Simulation summary

When HfMgSi<sub>2</sub>O<sub>7</sub> [C2, #5] is calculated with PBEsol, the reciprocal of the direction-averaged inverse hole effective mass is 2.342 m₀.